{"compound": "Ti₂CuAl intermetallic", "space_group": "No. 47", "method": "HSE06", "density of states within about 0.2 eV of the Fermi level [states/eV per atom]": 0.618, "mean Fermi velocity [10⁵ m/s]": 4.296}